DFT results

* Y2CBrCl [Cm], Cm order: PET-OMAD-S+D3(BJ) (machine-learned potential) bulk modulus B_0 47 GPa
* Ga3In2P3Sb2 [R3m, rhombohedral]: PET-OMAD-S (machine-learned potential) bulk modulus B_0 57 GPa
* MoTa2Ti [Immm, orthorhombic]: r2SCAN bulk modulus B_0 187 GPa
* AgAuLa4Sn4 [Cm, monoclinic]: PET-OMAD-S (machine-learned potential) bulk modulus B_0 63 GPa